First-principles data

orthorhombic Ti3SnO8 [Immm, orthorhombic]
functional: GFN1-xTB (tight binding)
V/N: 9.2 Å³/atom

rhombohedral Hg7S2Te5 [R3m, rhombohedral], 0.5 GPa
functional: r2SCAN meta-GGA
unit-cell edge length a: 4.511 Å
lattice parameter c: 77.31 Å
density ρ: 7.702 g/cm^3
mean NN distance: 2.718 Å
minimum first-shell coordination distance d_min of S: 2.553 Å
distance from sulfur to the furthest atom in its first coordination sphere: 2.688 Å

hexagonal MnGa2Al6 [P-62m, hexagonal], uniaxial strain ε = +1% along [0001]
functional: r2SCAN+rVV10
average DOS within approximately ±0.2 eV of the Fermi level: 0.315 states/eV per atom
strain energy: 0.621 meV per atom
longitudinal stress in uniaxial tension (+) or compression (−): 1.178 GPa

CO2 [P42/mnm], at 1 GPa
functional: DFT-LDA
minimum optical phonon frequency ω_min at the Γ point (imaginary modes negative): 137.9 cm⁻¹